Calculated properties

[r2SCAN+SOC] Li2Ba2SbAs (space group P-6m2): SOC-corrected r2SCAN band gap = 0.97 eV
[r2SCAN+SOC] NaH₃F₄ (space group R3̄c): SOC-corrected r2SCAN band gap = 8.12 eV
[r2SCAN+SOC] InRb₆P₃S₁₄ (space group C2/c): SOC-corrected r2SCAN band gap = 2.42 eV
[r2SCAN+SOC] MgCe₂Rb₂Se₆ (space group C2/m): SOC-corrected r2SCAN band gap = 1.12 eV
[r2SCAN+SOC] NaSc₃H₁₄P₈O₂₄ (space group P1̄): SOC-corrected r2SCAN band gap = 5.74 eV
[r2SCAN+SOC] Sr2OTe (space group P4/nmm): SOC-corrected r2SCAN band gap = 2.19 eV
[r2SCAN+SOC] GaInBaF₆ (space group P3m1): SOC-corrected r2SCAN band gap = 4.14 eV
[r2SCAN+SOC] SrN₂I₂ (space group C2/m): SOC-corrected r2SCAN band gap = 4.30 eV